Calculated properties

r²SCAN+rVV10 run on bare (110)-oriented W, band of the S-C stretch of CH2 bonded to C and S (one mode per cell) at the reacting site after the step EtSH → SEt* + H* (EtSH dissociates at a bond to H), cell covering 1.1 square nanometres (remark: the product may have lower forms) finished: mean length of the stretching bonds = 1.849 Å, Cartesian force constant between the bond's two atoms (along the bond) = 7.2 eV/Å²
r²SCAN+rVV10 run on hydroxylated MgO(111), bridging OH density 13.1/nm², band of the antisymmetric C-H stretch of CH3 bonded to N (3 modes per cell) at the reacting site after the step O-H* + Hf(NMe2)4 → O-Hf(NMe2)3* + HNMe2, cell covering 0.9 square nanometres (remark: the product may have lower forms) finished: mean length of the stretching bonds = 1.095 Å, Cartesian force constant between the bond's two atoms (along the bond) = 28.9 eV/Å²
PBEsol run on amorphous SiO2 with 4.1 OH per nm², band of the O-H stretch of hydrogen-bonded OH bonded to Si (the highest in wavenumber of 3 such; one mode per cell) at the reacting site before the step O-H* + (O)2Hf(NEtMe)2* → (O)3Hf(NEtMe)* + HNEtMe (earlier: Hf(NEtMe)4 binds at O-H and loses NEtMe as HNEtMe, then the grafted group loses NEtMe as HNEtMe to another O-H), 1.5 nm² cell (remark: one small patch, and a learned potential made the glass) finished: mean length of the stretching bonds = 0.986 Å
PBEsol run on bare (110)-oriented Mo, band of the C-H stretch of CH bonded to two C and Mo (the higher in wavenumber of 2 such; 2 modes per cell) at the reacting site after the step aniline → NHPh* + H* (aniline dissociates at a bond to H), cell covering 1.1 square nanometres (remark: the product may have lower forms) finished: mean length of the stretching bonds = 1.095 Å
PBEsol run on Si(001)-(2×1) slab with the remaining surface sites passivated by hydrogen, band of the antisymmetric C-H stretch of CH3 bonded to Si (2 modes per cell) at the reacting site after the step SiH3CH3(g) → SiH3* + CH3* (at the two atoms of one dimer (bare Si and bare Si)), cell covering 2.4 square nanometres (remark: the product may have lower forms) finished: mean length of the stretching bonds = 1.102 Å
PBEsol run on (-111) facet of monoclinic HfO₂ hydroxylated to 2.3 terminal and 2.3 bridging OH sites per nm², band of the symmetric C-H stretch of CH3 bonded to S (one mode per cell) at the reacting site after the step OH* + MeSO3H → O3SMe* + H2O, cell covering 1.3 square nanometres (remark: the product may have lower forms) finished: mean length of the stretching bonds = 1.100 Å
r²SCAN+rVV10 run on amorphous InGaZnO4 with 6.9 OH per nm², band of the symmetric C-H stretch of CH3 bonded to Sn (3 modes per cell) at the reacting site before the step O-SnMe3* + H2O → O-SnMe2(OH)* + CH4 (earlier: SnMe4 binds at O-H and loses Me as CH4), 1.2 nm² cell (remark: one small patch, and a learned potential made the glass) finished: mean length of the stretching bonds = 1.092 Å, Cartesian force constant between the bond's two atoms (along the bond) = 30.8 eV/Å²
r²SCAN+rVV10 run on Si₀.₅Ge₀.₅(100) with OH at each dimer's Si site and H at its Ge site, arranged on alternate sides of the dimer row, band of the antisymmetric Hf-Cl stretch of Cl bonded to Hf (mixed with the motion of the slab's own bonds; 2 modes per cell) at the reacting site after the step O-H* + HfCl4 → O-HfCl3* + HCl, cell covering 1.2 square nanometres (remark: one random arrangement of the alloy; the product may have lower forms) finished: mean length of the stretching bonds = 2.318 Å, Cartesian force constant between the bond's two atoms (along the bond) = 15.5 eV/Å²